Computed values

## ZnNiF4 (space group P21/c)
DFT-r2SCAN results
formation energy: -2.38 eV/atom

## YbNiH6 (space group R-3m)
DFT-r2SCAN results
formation energy: -0.24 eV/atom

## Mn3Rh4As (space group R-3m)
DFT-r2SCAN results
formation energy: -0.50 eV/atom

## Ruddlesden–Popper Cs2PbI2Cl2
DFT-PBE results
formation energy: -1.47 eV/atom

## spinel MnV2O4
DFT-r2SCAN results
formation energy: -2.48 eV/atom

## La3C14 (space group C2/m)
DFT-r2SCAN results
formation energy: -0.19 eV/atom

## potassium cyanide (space group Cc)
DFT-r2SCAN results
formation energy: -0.38 eV/atom
lab value: KCN (Fm-3m): formation enthalpy -113 kJ/mol (298 K)

## K2PtBi (space group Cmcm)
DFT-r2SCAN results
formation energy: -0.37 eV/atom

## GdHSe (space group P-6m2)
DFT-r2SCAN results
formation energy: -1.64 eV/atom

## Na2LiIn2Bi3 (space group Cmcm)
r2SCAN+rVV10 results
formation energy: -0.32 eV/atom

## Ba2NdRuO6 (space group C2/m)
DFT-r2SCAN results
formation energy: -2.65 eV/atom

## ZnMoCl4 (space group C2/m)
r2SCAN+U+rVV10 results
formation energy: -1.16 eV/atom